ωB97X-D3(BJ) predicts that the reaction of TiH2Br2 with H2 to form TiH3Br and HBr in the gas phase has a Ti-H distance (new bond in the first product) of 1.68 Å, a Ti-H Mayer bond order (new bond in the first product) of 0.97, a Hirshfeld charge on the Ti in the first product of 0.49 e, a H-Br distance (new bond in the second product) of 1.42 Å and a H-Br Mayer bond order (new bond in the second product) of 0.99.